crystal & space group & theory & result \\
\hline
CoAl3 & P4/mmm & DFT-PBEsol & elastic constant C13 65.16 GPa; elastic constant C33 164.2 GPa; elastic constant C44 11.00 GPa; Poisson's ratio (Hill average) 0.357 \\
Ir$_2$RhPt & P4mm & DFT (r2SCAN) & elastic constant C13 224.7 GPa; elastic constant C33 488.0 GPa; elastic constant C44 179.7 GPa; Drude plasma energy (mean over directions) 7.819 eV; Drude plasma energy (in the basal plane) 8.249 eV; Drude plasma energy (along c) 6.878 eV \\
TaNbW2 & P4/mmm & DFT-PBEsol & elastic constant C13 186.2 GPa; elastic constant C33 402.4 GPa; elastic constant C44 72.15 GPa; Drude plasma energy (mean over directions) 8.189 eV; Drude plasma energy (in the basal plane) 8.161 eV; Drude plasma energy (along c) 8.243 eV \\
lithium thiogallate & I$\bar{4}$2d & DFT-PBEsol & elastic constant C13 41.80 GPa; elastic constant C33 64.36 GPa; elastic constant C44 33.69 GPa; Poisson's ratio (Hill average) 0.303; longitudinal speed of sound in a polycrystal 5.058 km/s; transverse speed of sound in a polycrystal 2.691 km/s \\